DFT results

Ag1 Ni1 Pd1 Sn2 in P3m1, #156 by rMS-RPBEl → D(E) averaged from about 0.2 eV below to about 0.2 eV above EF 0.336 states/eV per atom